Within DFT-r2SCAN, LiCa3Ni2N3 (Cccm, orthorhombic) is found to have an atomic volume of 14.9 Å³ per atom.